DFT results

r2SCAN run on sodium europium aluminum hydride NaEuAlH₆ (F-43m, No. 216) finished: magnetisation = 0.84 T
r2SCAN run on Eu2PdH4 (Pnma) finished: magnetisation = 1.72 T
r2SCAN run on EuCl₂F (C2/c, No. 15) finished: magnetisation = 0.80 T
r2SCAN run on intermetallic MnNi₅Rh₄ (C2/m, No. 12) finished: magnetisation = 1.01 T, spin polarisation at Fermi level = -27 %
r2SCAN run on Ba7Ta2Nb4O21 (R-3m) finished: magnetisation = 0.017 T, spin polarisation at Fermi level = -26 %
r2SCAN run on calcium bismuth scandium oxide CaBi₂ScO₆ (R3, No. 146) finished: magnetisation = 0.081 T
r²SCAN+U run on chromium titanium iridium oxide CrTiIrO₆ (P4₂nm, No. 102) finished: magnetisation = 0.13 T
r2SCAN run on Y2Ag2US6 (C2/m) finished: magnetisation = 0.084 T
r²SCAN+U run on LiBaCeCl6 (P-31c) finished: magnetisation = 0.042 T
r²SCAN+U run on copper magnesium cobalt oxide Cu₃MgCo₄O₁₂ (Im-3, No. 204) finished: magnetisation = 0.026 T, spin polarisation at Fermi level = -33 %
r²SCAN+U run on indium plutonium bromide InPu₂Br₆ (P-31m, No. 162) finished: magnetisation = 0.36 T
r²SCAN+rVV10 run on bismuth neptunium chloride BiNpCl₆ (R-3, No. 148) finished: magnetisation = 0.20 T